Calculated properties

NiCo3Ru [Cmcm] by r2SCAN meta-GGA (remark: doubtful: it includes the strain energy of another functional's geometry) -> ΔH_mix relative to NiRu4 (I4/mmm) and NiCo4 (I4/mmm) 100.7 meV per atom